Calculated properties

B3LYP-D4/C-PCM predicts that the first intermediate in the aqueous cleavage of the Si-N bond of Si(NHSiH3)(NH2)2-NH2 (a cluster model of silicon nitride) by two HF (3 further explicit waters, etchant at 1 mol/L, its parts already together, associative path; at this point: adduct) has a silicon–nitrogen separation along the bond to the leaving group of 2.004 Å, a new-bond length d(Si–F) of 1.725 Å and an angle θ between the newly formed bond and the bond to the leaving group (LG) of 178 deg.